Within LAK on r2SCAN geometries, the 24 Ga atoms in amorphous phase of InGaZnO4 (3 K/ps quench) (melt-quench model no. 3, without defects) (remark: such values missed their lab check; a learned potential made the glass) is found to have an average magnitude of the ⁷¹Ga quadrupole coupling constant C_Q over all Ga atoms of 14.9 MHz, a mean absolute ⁷¹Ga quadrupolar coupling constant C_Q over the 15 sites coordinated by 4 O atoms of 15.3 MHz and a mean absolute ⁷¹Ga quadrupolar coupling constant C_Q over the 9 sites coordinated by 5 O atoms of 14.3 MHz.